First-principles data

Calculations on gaseous PbI4 (name: lead tetraiodide) with ωB97X-D3(BJ) yield a net atomic charge of lead in the Hirshfeld scheme of 0.30 e and a Hirshfeld charge per I atom of -0.08 e.